LAK on r2SCAN geometries gives an O atom (bonded to 1 In, 1 Ga and 1 Zn; 2.59 Å from the defect) at an O vacancy holding one H (charge +1; as H on metal; the missing O was bonded to 2 Ga and 1 Zn; nearest metals Ga at 1.8 Å, Zn at 2.0 Å, Ga at 2.8 Å, In at 2.9 Å and In at 3.4 Å) in InGaZnO4 in the amorphous state (remark: such values missed their lab check; a learned potential made the glass; includes a lasting rearrangement of the glass) a C_Q (e²qQ/h) of ¹⁷O of 4.76 MHz.